Crystal; Symmetry; System; Method; Remark; Result
LaSi2NbO8; I-4m2, #119; (100) plane strained biaxially by +2.4%, remaining dimensions unchanged; PBEsol; doubtful; m_h* (harmonic average over directions) 1.159 mₑ
HfZrSe4; -; atomically thin sheet, uniaxial ε = +3% along the shortest lattice translation; LDA; doubtful: the gap is so narrow that the bands may be inverted; m_h* (harmonic average over directions) 0.148 mₑ
tetragonal Zn3P2; -; uniaxially strained by -2% along [110]; PBE; doubtful: the gap is so narrow that the bands may be inverted; m_h* (harmonic average over directions) 0.188 mₑ
Ge3SSeTe; Cm, #8; [010], [001] shear strain component = +6.75%; GLLB-SC; -; m_h* (harmonic average over directions) 0.158 mₑ
ZrCl4; P2/c, #13; -; GLLB-SC; doubtful; m_h* (harmonic average over directions) 1.990 mₑ
Ga3P2As; P3m1, #156; (0001) biaxial strain, ε = -0.8%; LDA+SOC; -; m_h* (harmonic average over directions) 0.158 mₑ
In2GaAl3N6; P3m1, #156; under 2.5 GPa; PBEsol+D3(BJ); -; m_h* (harmonic average over directions) 0.637 mₑ
Pb3ZrTi2O9; Cmmm; -; AM05; -; m_h* (harmonic average over directions) 0.468 mₑ
Al2TaSbO8; Cm, #8; -; PBE; doubtful; m_h* (harmonic average over directions) 3.362 mₑ
half-Heusler LiZnP; -; -; PBE; -; m_h* (harmonic average over directions) 0.220 mₑ
WMoS2Te2; -; atomically thin sheet, strained +2% along both in-plane axes; r2SCAN; doubtful; m_h* (harmonic average over directions) 0.474 mₑ
SnGeO2; Pmc21; -; rev-vdW-DF2; -; m_h* (harmonic average over directions) 0.573 mₑ
NaLiBr2; P4/mmm, #123; -; LDA; -; "m_h* (harmonic average over directions) 0.830 mₑ; polycrystalline shear modulus in the Voigt-Reuss-Hill approximation 17.20 GPa; E_VRH 43.12 GPa; single-crystal elastic constant C11 51.25 GPa; single-crystal elastic constant C12 23.77 GPa"
GaB7N8; Imm2, #44; under 0.5 GPa; r2SCAN+D3(BJ); -; m_h* (harmonic average over directions) 0.786 mₑ
BaCd2P2; P-3m1, #164; (0001) biaxial strain, ε = +1.6%; GLLB-SC; -; m_h* (harmonic average over directions) 0.209 mₑ
SiCO4; Cmmm, #65; -; WC; -; m_h* (harmonic average over directions) 1.478 mₑ